| crystal | case | theory | remark | result |
|---|---|---|---|---|
| monoclinic hafnium oxide | Mg-on-Hf substitution complexed with a Ti-on-Hf substitution, total magnetic moment 0 μB for q = 0 and 1 μB for q = -1, metastable configuration at q = 0 | HSE06 | may be a broken-symmetry spin state; one charge is never the lowest (negative U); such values missed their lab check | effective phonon energy (charge 0, along the 0/-1 configuration coordinate) 24 meV; relaxation energy (charge -1, from the geometry of charge 0) 1.07 eV; Huang Rhys factor (charge -1, from the geometry of charge 0) 33; effective phonon energy (charge -1, along the 0/-1 configuration coordinate) 26 meV |
| rock-salt magnesium oxide | Hg-on-Mg substitution, total magnetic moment 1 μB for q = +1 and 0 μB for q = 0 | r2SCAN | such values missed their lab check | effective phonon energy (charge +1, along the +1/0 configuration coordinate) 56 meV; relaxation energy (charge 0, from the geometry of charge +1) 0.99 eV; Huang Rhys factor (charge 0, from the geometry of charge +1) 14; effective phonon energy (charge 0, along the +1/0 configuration coordinate) 64 meV; emission width at 0 K (electron capture at charge +1) 0.67 eV |